DFT results

SrCeAsP (space group R3m) by r2SCAN+rVV10 => per-atom electron population of the occupied Ce(5d) states 2.3, per-atom electron population of the occupied Ce(4f) states 1.0, VBM-referenced center of mass of the occupied Ce 4f partial DOS -0.48 eV, per-atom electron population of the occupied As(4s) states 1.6, VBM-referenced center of mass of the occupied As 4s partial DOS -9.21 eV, per-atom electron population of the occupied As(4p) states 4.1